Simulation summary

Crystal, System, Functional, Remark, Activation barrier [eV], Reverse barrier [eV]
otherwise clean silicon (001)-(2×1) surface, "reaction SiHCl2* → SiCl2* + H* (decomposition of an adsorbed fragment; the group's H moves to a surface Si atom that is three or more bonds from its site, and its Si atom bonds to a surface Si atom that is bonded to its site) at neighbouring atoms of two dimers in one row (Si-SiHCl2 and Si-H), cell cross-section 2.36 nm² parallel to the surface", HSE06-D3(BJ)//r2SCAN+rVV10, r2SCAN+rVV10 missed its lab check on barriers; a lower path may exist; the reference surface isn't in its lowest form; the reference surface relaxed to a lower form, 1.27, 1.93